{"compound": "SrGa4", "space_group": "I4/mmm", "method": "r2SCAN meta-GGA", "shear modulus μ [GPa]": 32, "elastic modulus [GPa]": 81}
{"compound": "CsAgCuF5", "space_group": "C2/c", "method": "r2SCAN meta-GGA", "E_f [eV atom⁻¹]": -1.98}
{"compound": "K4VP2I2", "space_group": "P42/m", "method": "r2SCAN meta-GGA", "computed min. direct gap [eV]": 0.16}
{"compound": "Cd2NiO2(BO3)", "space_group": "Pbam", "method": "r2SCAN+U", "maximum local moment m_max [μB]": 1.24, "μ0M [T]": 0.00, "FM stabilisation energy against the most favourable competing order [meV per magnetic atom]": -5}
{"compound": "CdCo2O4", "space_group": "Fd-3m", "method": "r2SCAN meta-GGA", "mass per unit volume [g/cm3]": 6.73, "energy above the lowest-energy combination of other phases [meV atom⁻¹]": -10, "cohesion energy [eV atom⁻¹]": 4.44}
{"compound": "Hg2As2PI", "space_group": "C2/c", "method": "DD-RSH-CAM with spin-orbit coupling", "computed E_gap [eV]": 1.41}
{"compound": "LuBiSe3", "space_group": "C2/m", "method": "vdW-DF3-opt2", "cell volume per atom [Å³ per atom]": 27.9}
{"compound": "ReO2I2", "space_group": "P4/mmm", "method": "r2SCAN+rVV10", "mass per unit volume [g/cm3]": 6.15, "energy above the lowest-energy combination of other phases [meV atom⁻¹]": 77, "cohesion energy [eV atom⁻¹]": 4.26, "density of states at the Fermi level [per eV per atom]": 0.74}
{"compound": "YFe2GeSi", "space_group": "I4mm", "method": "r2SCAN meta-GGA", "shear modulus μ [GPa]": 66, "elastic modulus [GPa]": 168}
{"compound": "Cu2PdCl4", "space_group": "C2/m", "method": "HSE06 hybrid DFT", "computed E_gap [eV]": 1.26}
{"compound": "Li4MnF8", "space_group": "P2", "method": "r2SCAN+U", "remark": "the magnetic order is undecided", "magnetization M [μB per atom]": 0.23}
{"compound": "YCo2Ga3", "space_group": "P6/mmm", "method": "r2SCAN meta-GGA", "cell volume per atom [Å³ per atom]": 15.5}